compound; theory; remark; result
SiH₃I* -> SiH₃* + I* on IrSi(011) with Si termination, in the b < a < c setting; rev-vdW-DF2; "the saddle has no imaginary mode on a rigid slab; it probably has a faster way to split; the saddle is mainly another motion than the bond's breaking"; "r(Si···I) of the scissile bond in the transition structure 2.50 angstrom; net adsorbate charge at the transition state from Bader analysis 0.09 e; zero-point vibrational energy correction to the forward reaction barrier 0.00 eV"
SiF₂I(ads) → SiF₂(ads) + I(ads) on Ni-terminated δ-Ni₂Si(100) (axes b < a < c); rev-vdW-DF2; -; "r(Si···I) of the scissile bond in the transition structure 3.83 angstrom; ν‡ (magnitude of the imaginary frequency, fixed slab) 38 cm-1; net adsorbate charge at the transition state from Bader analysis 0.01 e; zero-point vibrational energy correction to the forward reaction barrier -0.01 eV"
SiCl₃I_ads → SiCl₃_ads + I_ads on silicon-terminated Mo₃Si(110); rev-vdW-DF2; DFT didn't follow the whole path; "r(Si···I) of the scissile bond in the transition structure 2.61 angstrom; ν‡ (magnitude of the imaginary frequency, fixed slab) 68 cm-1; net adsorbate charge at the transition state from Bader analysis -0.21 e; zero-point vibrational energy correction to the forward reaction barrier -0.02 eV"
SiClI₂_ads → SiClI_ads + I_ads on silicon-terminated NbSi₂(101̄2); rev-vdW-DF2; -; "r(Si···I) of the scissile bond in the transition structure 3.27 angstrom; ν‡ (magnitude of the imaginary frequency, fixed slab) 47 cm-1; net adsorbate charge at the transition state from Bader analysis -0.52 e; zero-point vibrational energy correction to the forward reaction barrier -0.01 eV"